{"compound": "ZrVS2Se2", "space_group": "Pm", "system": "-1% uniaxial strain along [001]", "method": "PBE+D3(BJ)", "theoretical bandgap [eV]": 0.00}
{"compound": "SrZrO3", "space_group": "Pnma", "system": "+1.5% uniaxial strain along [010]", "method": "HSEsol", "theoretical Eg^dir [eV]": 5.315}
{"compound": "Ba2 Co1 Hg1 O4", "space_group": "P4/mmm", "method": "optB88-vdW", "net magnetization [μ_B/atom]": 0.22}
{"compound": "Hf1 S2 Sn1 Te2", "system": "two-dimensional (2D) nanosheet", "method": "DFT-PBEsol", "remark": "doubtful", "E_vac − EF [eV]": 5.40}
{"compound": "Co1 Mn1 Sc1 V1", "space_group": "P4mm", "method": "DFT-PBE", "remark": "doubtful", "density of electronic states g(E) within roughly 0.2 eV on either side of the Fermi level [states/eV per atom]": 0.433}
{"compound": "Cd1 Hg1 S4 Zn2", "space_group": "Cm", "system": "under biaxial strain of -1.2% in the (010) plane", "method": "DFT-r2SCAN", "average volume per atom [Å³/atom]": 22.3}
{"compound": "O3-type NaCrS2", "space_group": "R-3m", "system": "-1% biaxial strain in the (0001) plane", "method": "DFT-PBEsol", "out-of-plane strain ε⊥ for the (0001) orientation [%]": 0.796}
{"compound": "Li2NiCo3O8", "space_group": "R3m", "system": "at 1.5 GPa", "method": "DFT-PBE", "net magnetization [μ_B/atom]": 0.06}